Calculated properties

compound, system, method, remark, result
amorphous-phase Zr2Al2O7, "reaction Al-O + H2 → Al-H + H-O of one molecule with one Al-O bond, at one 1.86 Å bond picked for a low transition state, with the attacked Al bonded to 5 O, and the leaving O to 2 Al and 2 Zr at angles of 90°, 132° and 140° to the bond", r2SCAN+rVV10, "a learned potential made the glass; rough, as the saddle's unstable mode wasn't resolved", transition-state ΔZPE with respect to the free molecule and the bare glass 0.20 eV
amorphous-phase Ta3N5, "reaction Ta-N + NH3 → Ta-NH2 + H-N of one molecule with one Ta-N bond, at one 2.2 Å bond picked for a low transition state and for a low product, with the attacked Ta bonded to 6 N, and the leaving N to 3 Ta at angles of 94° and 172° to the bond", r2SCAN+rVV10, a learned potential made the glass; other bonds change too; the attacked bond doesn't fully break, transition-state ΔZPE with respect to the free molecule and the bare glass 0.02 eV; ZPE-corrected minus uncorrected reaction energy (both measured from the free gas and the empty glass) 0.14 eV
amorphous-phase GeO2, "reaction Ge-O + NH3 → Ge-NH2 + H-O of one molecule with one Ge-O bond, at one 1.75 Å bond picked for a low transition state, with the attacked Ge bonded to 4 O, and the leaving O to 2 Ge at an angle of 160° to the bond", r2SCAN+rVV10, "a learned potential made the glass; rough, as the saddle's unstable mode wasn't resolved; the product is barely a minimum", transition-state ΔZPE with respect to the free molecule and the bare glass 0.03 eV
amorphous-phase In2O3, "reaction In-O + NH3 → In-NH2 + H-O of one molecule with one In-O bond, at one 2.15 Å bond picked for a low product, with the attacked In bonded to 6 O, and the leaving O to 4 In at angles of 95°, 103° and 124° to the bond", r2SCAN+rVV10, a learned potential made the glass; other bonds change too; leaves out any barrier to the bond's final parting, transition-state ΔZPE with respect to the free molecule and the bare glass 0.01 eV
amorphous hydrogenated silicon carbonitride (a-SiCN:H) containing 21 at.% hydrogen (Si46N32C26H28 model), "reaction Si-N + HCl → Si-Cl + H-N of one molecule with one Si-N bond, at one 1.79 Å bond picked for a low product, with the attacked Si bonded to 1 H and 3 N, and the leaving N to 3 Si at angles of 89° and 120° to the bond", r2SCAN+rVV10, the glass is a bond-switching model; this glass's gap and easiest reactions may be those of defects; the highest of 2 saddles, transition-state ΔZPE with respect to the free molecule and the bare glass -0.01 eV
amorphous-phase WO3, "reaction W-O + HBr → W-Br + H-O of one molecule with one W-O bond, at one 1.69 Å bond picked as typical, with the attacked W bonded to 5 O, and the leaving O to 1 W", r2SCAN+rVV10, "a learned potential made the glass; its cells are open ones, with large voids; the attacked bond doesn't fully break", transition-state ΔZPE with respect to the free molecule and the bare glass 0.06 eV; ZPE-corrected minus uncorrected reaction energy (both measured from the free gas and the empty glass) 0.13 eV
α-cristobalite SiO2(101) surface with 4.9 single silanols/nm², "etch step (*O)SiF2(CH3) + HF(g) + NH3(g) → *OH + NH3(g) + SiF3(CH3)(g) (HF breaking the last Si-O back bond, with NH3 as the proton's relay), 1.63 nm² cell", r2SCAN+rVV10, the saddle covers only a later part of the step, ZPE correction to E_TS (referenced to the separated reactants) 0.18 eV
"bare tetragonal W2N(001), of the β-Mo2N type", "etch step *NH + HCl(g) → Cl (on 2 W) + *NH-H (HCl splitting its H-Cl bond; once the site has reacted with 1 HCl), 1.46 nm² cell", r2SCAN+rVV10, "the reference surface relaxed to a lower form; the saddle covers only a later part of the step; the surface is metastable, as it has a lower form", ZPE(TS) − ZPE(separated reactants) 0.05 eV
amorphous HfSiO4, "reaction Si-O + NH3 → Si-NH2 + H-O of one molecule with one Si-O bond, at one 1.6 Å bond picked for a low transition state, with the attacked Si bonded to 4 O, and the leaving O to 2 Si at an angle of 130° to the bond", r2SCAN+rVV10, a learned potential made the glass; the attacked bond doesn't fully break, transition-state ΔZPE with respect to the free molecule and the bare glass -0.02 eV; ZPE-corrected minus uncorrected reaction energy (both measured from the free gas and the empty glass) 0.10 eV
"GaN (10-10) (clean, 1 Mg in nearest like top-layer site not bonded to reaction site)", "reaction NH3(g) → NH2* + H* (dissociative adsorption; NH2 goes to the Ga atom and H to the N atom) at two bonded surface atoms (bare Ga and bare N), 1.32 nm² cell", r2SCAN+rVV10, -, "zero-point correction to E_TS, with the separated reactants as the zero of energy -0.03 eV; zero-point vibrational contribution to the energy of reaction, with the separated reactants as the zero of energy and the product as the final state 0.10 eV"
"amorphous Si2N2O with 1.7 NH2, 3.4 OH and 3.4 NH per nm²", "reaction NH2* + MeOH → OMe* + NH3 (surface group's replacement), 1.18 nm² cell", r2SCAN+rVV10, one patch of a glass that a learned potential made, ΔZPE‡ relative to the separated reactants -0.03 eV
"hydroxyl-terminated α-Al2O3(0001), 15.3 bridging OH per nm²", "reaction O-H* + Ni(acac)2 → O-Ni(acac)* + Hacac (first ligand exchange), 1.37 nm² cell", r2SCAN+rVV10, -, "zero-point correction to E_TS, with the separated reactants as the zero of energy -0.06 eV; zero-point vibrational contribution to the energy of reaction, from isolated reactants to isolated products -0.04 eV"